We ran LAK on r2SCAN geometries on an O atom (bonded to 1 In and 2 Ga; 2.70 Å from the defect) at interstitial H (charge -1; as H on metal; nearest metals Ga at 1.7 Å, Ga at 1.8 Å, Ga at 2.5 Å, In at 2.8 Å and Ga at 3.2 Å) in amorphous InGaZnO4 (cooled at 270 K/ps) (remark: such values missed their lab check; a learned potential made the glass; usually not the lowest form at this charge; includes a lasting rearrangement of the glass) and found that its ¹⁷O quadrupolar coupling constant C_Q is 4.94 MHz.